DFT results

PBE+D3(BJ) gives Al₂Se₃ in P3̄m1, No. 164 (uniaxial strain ε = +2.4% along [11̄00]) an energy relative to the unstrained cell of 4.378 meV/atom and a uniaxial stress, positive in tension of 2.732 GPa. PET-OMat-S (machine-learned potential) gives raspite (PbWO₄) in P2₁/c, No. 14 (uniaxial strain ε = +1% along [100]) an energy relative to the unstrained cell of 0.273 meV/atom and a uniaxial stress, positive in tension of 0.482 GPa.